| formula | symmetry | functional | result |
|---|---|---|---|
| Rb3Y(AsO4)2 | P-3m1, trigonal | DFT-r2SCAN | formation energy per atom -2.21 eV atom⁻¹ |
| Li2Ba4MgIrO6F6 | I4/mmm, tetragonal | DFT-HSE06 | calculated direct gap Eg^dir 2.39 eV |
| intermetallic MgMn2Ga | I4/mmm, tetragonal | DFT-r2SCAN | cell volume per atom 15.7 Å³/atom |
| ruthenium silicide (Ru3Si) | Pmma, orthorhombic | DFT-r2SCAN | cell volume per atom 13.0 Å³/atom |